DFT results

At the r2SCAN-D4//ωB97X-D3(BJ) level, the reaction WF5(OH)(g) + e⁻ → WF4(OH)⁺(g) + F(g) + 2e⁻ (remark: not checked against measurements) shows a minimum energy thermochemically required for the reaction at 0 K of 13.35 eV.